First-principles data

Within r²SCAN+rVV10, Be and Ti co-doped wurtzite GaN (8.33% and 8.33% of cation sites, respectively) (unstressed, disorder represented by a single Ga40Be4Ti4N48 quasirandom cell) is found to have a theoretical density of 5.756 g/cc, an effective frequency of polar phonons polarised perpendicular to c of 553 cm-1 and an effective polar phonon frequency parallel to c of 515 cm-1.